- Au2BaIn2 (Pnma): r2SCAN imaginary dielectric function ε2 (interband only) at 3 eV 8.8, imaginary dielectric function ε2 (interband only) at 5 eV 5.1